Computed values

r²SCAN run on La2Er2In2O [#139] finished: energy of formation = -1.5 eV/atom